| crystal | symmetry | theory | result |
|---|---|---|---|
| BaCu2(PO4)2 | P-1 | r2SCAN shifted to the HSE06 gap | refractive index for 589 nm light polarised at an angle of 32° to the a-axis 1.69; refractive index at 589 nm at 34° to the c axis 1.70; refractive index at 589 nm in a direction 59° from the b axis 1.74 |
| Cu3ZnW4O16 (copper zinc tungsten oxide) | No. 1 | r2SCAN+U | Cu 3d orbital occupancy per atom 9.1; occupied Cu 3d band center relative to the valence band maximum -3.29 eV; Zn 3d orbital occupancy per atom 9.9; occupied Zn 3d band center relative to the valence band maximum -4.34 eV; W 5d orbital occupancy per atom 3.0; occupied W 5d band center relative to the valence band maximum -4.42 eV |
| La7Mo7O30 (lanthanum molybdenum oxide) | No. 148 | r2SCAN+U | average volume of lanthanum atoms by Bader partitioning 17.5 Å3; average volume of molybdenum atoms by Bader partitioning 9.2 Å3; average volume of oxygen atoms by Bader partitioning 13.1 Å3 |
| Na2UTiN4 (sodium uranium titanium nitride) | No. 10 | r²SCAN | electron effective mass along [010] 0.79 m₀; electron effective mass at 4° from the a axis 1.5 m₀; electron effective mass me* at 4° from the (001) normal 8.5 m₀ |
| H2MnO12P4 | No. 14 | r2SCAN+U | largest local spin moment inside an integration sphere 4.28 Bohr magnetons; mean spin-splitting energy over the uppermost 1 eV of the occupied bands 0.003 eV; average spin splitting in the lowest 1 eV of unoccupied states 0.008 eV; ΔE (lowest non-altermagnetic order minus lowest altermagnetic order) 0.0 meV per magnetic atom |
| RhSi4P4 | P1 | r²SCAN | stiffness matrix element C44 46.3 GPa; stiffness matrix element C55 35.7 GPa; stiffness matrix element C66 61.5 GPa; stiffness matrix element C14 2.8 GPa; stiffness matrix element C15 -5.5 GPa; stiffness matrix element C16 0.4 GPa |
| Br2CeCl4Cs2 | No. 139 | r2SCAN+rVV10 | basal-plane hole effective mass 2.6 m₀; mh* along c 1.4 m₀ |
| C18H20N4O8 | No. 2 | r2SCAN+rVV10 | computed bandgap energy 2.0 eV |
| VCu2 | I4/mmm | r²SCAN | reflectance dip wavelength 510 nm; reflectance at the dip 51 % |
| HfTa5 | Cmmm | r²SCAN | enthalpy of formation 0.1 eV/atom |
| La2Zn4GaGe3 (lanthanum zinc gallium germanide) | No. 115 | r²SCAN | optical dielectric constant (real part, 633 nm) 1.9; Im(ε) at 633 nm 25 |
| dicopper sulfide | No. 96 | r²SCAN | incompressibility 103 GPa |
| CLi4O4 | No. 8 | r2SCAN shifted to the HSE06 gap | n∞ 1.55; optical dielectric constant 2.39; RI at 589 nm 1.56; double refraction at long wavelengths 0.126; double refraction for 589 nm light 0.132; νd 57 |
| Au4Ge2Si2Y3 | No. 71 | r²SCAN | imaginary dielectric function ε2 (interband only) at 3 eV 18; imaginary dielectric function ε2 (interband only) at 5 eV 7.4 |
| LaAu4As (lanthanum gold arsenide) | No. 216 | r²SCAN | imaginary dielectric function ε2 (interband only) at 0.5 eV 25; imaginary dielectric function ε2 (interband only) at 0.75 eV 30; imaginary dielectric function ε2 (interband only) at 1 eV 28; imaginary dielectric function ε2 (interband only) at 1.25 eV 26; imaginary dielectric function ε2 (interband only) at 1.5 eV 46; imaginary dielectric function ε2 (interband only) at 2 eV 24 |
| K2AgPuCl6 (potassium silver plutonium chloride) | No. 14 | r2SCAN+U | μ_0M_s 0.20 T |
| C18H16N2S4 | No. 14 | r2SCAN+rVV10 | average volume of carbon atoms by Bader partitioning 9.9 Å3; average volume of hydrogen atoms by Bader partitioning 6.3 Å3; average volume of nitrogen atoms by Bader partitioning 14.7 Å3; average volume of sulfur atoms by Bader partitioning 24.7 Å3 |
| Ag3ScF6 (silver scandium fluoride) | No. 182 | r²SCAN | energy separation ΔE to the next valence band 0.00 eV |
| GeSi2Ti6 | No. 189 | r²SCAN | incompressibility 145 GPa |
| Ba2ZnMoN4 (barium zinc molybdenum nitride) | No. 59 | r²SCAN | enthalpy of formation -0.8 eV/atom |
| NaLi2CuF6 (sodium lithium copper fluoride) | No. 146 | r²SCAN | energy above the convex hull 13 meV atom⁻¹; E_coh 3.91 eV/atom; crystallographic density Dx 3.37 g/cc |
| Ca3Ni6PdB2 (calcium nickel palladium boride) | No. 166 | r²SCAN | density of states at the Fermi level 0.20 per eV per atom |
| intermetallic YAgIn2 | No. 123 | r²SCAN | optical dielectric constant (real part, 633 nm) -5.0; Im(ε) at 633 nm 23 |
| intermetallic Ba6IrPt2 | No. 148 | r²SCAN | small-sphere absorption in water over the 400–700 nm range 24 μm²/μm³; small-sphere absorption in water over the 700–1350 nm range 9.8 μm²/μm³ |